When CdZrNi₂In (space group Cmmm) is calculated with GGA-PBEsol, the volume is 17 Å³ per atom.